Calculated properties

At the r²SCAN, intrinsic part, bands filled at 300 K level, W3Mo (space group No. 223) shows a collinear spin Hall conductivity from r2SCAN with spins parallel to the spin current of 0 ħ/e S/cm and a spin Hall conductivity (r2SCAN) of -1597 ħ/e S/cm. According to r²SCAN, Mg9Ag6Sb8 (space group No. 216) has a net magnetic moment μ of 0.00 μ_B/atom. At the r²SCAN level, the (011) face of Cs2Li2TiO4 (space group No. 2) shows a surface formation energy of 0.38 J/m². According to r²SCAN, Ga2Cr3O12 (space group No. 148) has a rigidity modulus of 27 GPa and an elastic modulus of 64 GPa. At the r²SCAN, from the Fermi surface level, CaY4Ga3 (space group No. 140) shows a direction-averaged plasma frequency of 1.34 eV. At the r²SCAN level, La2Ir3Al (space group R-3m) shows a rigidity modulus of 51.1 GPa and an elastic modulus of 137 GPa. According to r²SCAN, the (0001) surface of Rb4Pt3S5 (space group R-3) has a valence band maximum below the vacuum level of 3.22 eV. At the Meep, on r²SCAN level, NbMoSi4 (space group No. 123) shows a wire-grid polarizer extinction ratio at 365 nm of 57.2 dB and a wire-grid transmission for the passed polarisation at 365 nm of 57 %. According to self-consistent phonons (a learned potential corrected by r²SCAN+rVV10, on DFT's structure as the potential relaxed it when warm), Ag2Mg5Cd3I18 (space group No. 1) has an onset temperature of phonon stability (SCPH, ML potential corrected to r²SCAN) of 0.0 K, a SCPH anharmonicity σ at T = 300 K excluding zero-point fluctuations (interatomic potential corrected to the r2SCAN level) of 0.35, a static ω of the softest cell-doubling phonon (T = 300 K, SCPH, r²SCAN-corrected ML potential) of 14 cm⁻¹, a lowest static optical phonon frequency at Γ (SCPH, r²SCAN-corrected potential, 300 K) of 22 cm⁻¹, a SCPH static frequency of the lowest Γ-point optical mode (if polar) at 300 K with an r2SCAN-corrected MLIP of 22 cm⁻¹ and a static frequency of the softest supercell mode at 300 K from SCPH with an r2SCAN-corrected MLIP of 14 cm⁻¹. According to r²SCANh, of the electrons alone, at long wavelengths, Lu2Ge2O7 (space group No. 12) has an optical birefringence of 0.038 and an optical index n of 1.790. At the r²SCAN level, Ti5O9 (space group No. 12) shows a formation energy per atom of -3.24 eV atom⁻¹. When Ti5O9 (P-1) is measured, the formation enthalpy is -4319.5 kJ/mol (298 K). At the r²SCAN+rVV10 level, NOF3 (space group No. 160) shows an atomic volume of 13.4 Å^3/atom.